Computed values

Crystal	Space group	Theory	Result
Zr$_8$C$_4$ON$_3$	R$\bar{3}$m, #166	r²SCAN	elastic modulus c$_{11}$ 463 GPa; elastic modulus c$_{12}$ 125 GPa; elastic modulus c$_{13}$ 135 GPa; elastic modulus c$_{33}$ 435 GPa; elastic modulus c$_{44}$ 174 GPa; elastic modulus c$_{14}$ -14.6 GPa
TiSbTe	Immm, #71	r²SCAN	elastic modulus c$_{11}$ 132 GPa; elastic modulus c$_{12}$ 24.1 GPa; elastic modulus c$_{13}$ 66.9 GPa; elastic modulus c$_{22}$ 204 GPa; elastic modulus c$_{23}$ 27.6 GPa; elastic modulus c$_{33}$ 131 GPa